First-principles data

a-Al$_{2}$O$_{3}$/a-InGaZnO$_{4}$ stack, O vacancy with added F (charge +1; 2.3 Å into the amorphous Al2O3 from the interface; nearest its centre are F at 0.0 Å, Al at 1.7 Å and In at 2.3 Å) in a stack / PBEsol on HSE06 geometries (remark: atoms' shifts narrowly missed their lab check; one small model of the interface) / defect-induced initial-state Al 2p CLS of a single atom at 2.8 Å from the centre of the defect 0.44 eV / defect-induced initial-state O 1s CLS of a single atom at 2.9 Å from the centre of the defect 0.38 eV / defect-induced initial-state O 1s binding-energy shift averaged over 2 atoms 3.0 Å from the defect center 0.19 eV / defect-induced initial-state O 1s CLS of a single atom at 3.1 Å from the centre of the defect 0.26 eV / defect-induced initial-state Al 2p CLS of a single atom at 3.3 Å from the centre of the defect 0.18 eV / defect-induced initial-state Al 2p CLS of a single atom at 3.4 Å from the centre of the defect 0.46 eV